ReNClF5 in P21/m; DFT-HSE06; computed band-gap energy 3.1 eV
cubic Ag2 Sn1 Yb1 in No. 225; DFT-HSE06; computed band-gap energy 0.0 eV
monoclinic As1 Sb2 Se1 Y4 in No. 10; r2SCAN+rVV10; avg. Bader charge (Y) 1.75 e; avg. Bader charge (Sb) -1.78 e; avg. Bader charge (As) -1.92 e; avg. Bader charge (Se) -1.54 e
Ba3InAl2O8 in C2/m; DFT-r2SCAN; hull distance 70 meV per atom; crystal binding energy relative to isolated atoms 5.53 eV atom⁻¹; ρ 5.51 g cm⁻³
monoclinic Bi1 In1 S2 in No. 11; r2SCAN+rVV10; ΔE_f -0.4 eV atom⁻¹
rhombohedral potassium lead tribromide in No. 161; r2SCAN+rVV10; minimum lead–bromine bond distance d_min 3.01 Å; minimum potassium–bromine bond distance d_min 3.23 Å
Cs4EuMg3F12 in R-3m; DFT-HSE06; computed band-gap energy 3.1 eV
tetragonal C1 Sc1 Sn1 Ti2 in No. 123; DFT-r2SCAN; density of states at the Fermi energy 0.60 per eV per atom